Calculated properties

When AlNbRh2 in #225 is calculated with r2SCAN, the magnetization M is 0.27 Bohr magnetons per atom.

When GaMg2BiO6 in #146 is calculated with HSE06, the magnetization M is 0.00 Bohr magnetons per atom.

When HgZn3Be8Se12 in Cm is calculated with r2SCANh, the magnetization M is 0.00 Bohr magnetons per atom.

We ran r2SCAN on NbSbO4 in #9 and found that its magnetization M is 0.00 Bohr magnetons per atom.

We ran r2SCAN+U+rVV10 on spinel Ni2GeO4 and found that its magnetization M is 0.00 Bohr magnetons per atom.

When Ga2RuMn in #139 is calculated with r2SCAN, the magnetization M is 0.00 Bohr magnetons per atom.

When K8Zr18N27 in P-3m1 is calculated with r2SCAN, the magnetization M is 0.00 Bohr magnetons per atom.

When Ca46Sc3Al17 in P1 is calculated with r2SCAN, the magnetization M is 0.00 Bohr magnetons per atom.

We ran r2SCAN on LiZn2AlS4 in Pmn21 and found that its magnetization M is 0.00 Bohr magnetons per atom.

When Ga4IrCsGe2 in #123 is calculated with r2SCAN+rVV10, the magnetization M is 0.00 Bohr magnetons per atom.

When Al3Co4Y4Lu in #63 is calculated with r2SCAN, the magnetization M is 0.00 Bohr magnetons per atom.

We ran r2SCAN+rVV10 on BiLaSe in #129 and found that its magnetization M is 0.00 Bohr magnetons per atom.

When Ba2PtCu2 in Immm is calculated with r2SCAN, the magnetization M is 0.00 Bohr magnetons per atom.

When TiHfPtSr3O9 in #14 is calculated with r2SCAN, the magnetization M is 0.00 Bohr magnetons per atom.

When Ni6MnGe6 in #191 is calculated with r2SCAN, the magnetization M is 0.00 Bohr magnetons per atom.

We ran HSE06 on InNdSbN in #186 (remark: 4f moments left out) and found that its magnetization M is 0.00 Bohr magnetons per atom.

We ran PBEsol on Sn2Zr6C in #225 and found that its magnetization M is 0.00 Bohr magnetons per atom.

We ran r2SCAN on Ba16LaCu7NpTe7O48 in Cmmm and found that its magnetization M is 0.00 Bohr magnetons per atom.

When TcNb7B8O32 in #121 is calculated with r2SCANh, the magnetization M is 0.00 Bohr magnetons per atom.

When Ga3O4F in C2/m is calculated with rev-vdW-DF2, the magnetization M is 0.00 Bohr magnetons per atom.

When Zr2N2Se in #194 is calculated with HSE06, the magnetization M is 0.00 Bohr magnetons per atom.

We ran r2SCAN on Hg2Ag3Sc in #11 and found that its magnetization M is 0.00 Bohr magnetons per atom.

When SbO5SF in #14 is calculated with r2SCAN+rVV10, the magnetization M is 0.00 Bohr magnetons per atom.

When FeSi-type OsSi in #198 is calculated with r2SCAN, the magnetization M is 0.00 Bohr magnetons per atom.